First-principles data

We ran HSE06-D3(BJ)//r²SCAN+rVV10 on the etch step (*O)2Si(OH)2 + H2O(g) → (*O)Si(OH)3 + *OH (H2O breaking the Si-O back bond, with a neighbouring group of the surface as the proton's relay) on α-quartz SiO2(0001) slab at a geminal hydroxyl coverage of 9.7 OH/nm² (1.44 nm² cell) (remark: r2SCAN+rVV10 missed its lab check on barriers; a higher saddle may lie on the way) and found that its E_act (adsorbed reactants → TS) is 2.09 eV, its transition-state energy relative to the separated reactants is 1.56 eV and its reverse activation barrier is 0.61 eV. We ran RPBE//r²SCAN+rVV10 on the etch step (*Si)GeHF2 + HCl(g) → *SiH + GeHClF2(g) (HCl breaking the last Ge-Si back bond) on hydrogen-terminated silicon (111) with one Si-H bond per top-layer atom (1.15 nm² cell) (remark: r2SCAN+rVV10 missed its lab check on barriers) and found that its E_act (adsorbed reactants → TS) is 1.96 eV, its transition-state energy relative to the separated reactants is 1.93 eV and its Ea,rev (from adsorbed products) is 2.15 eV.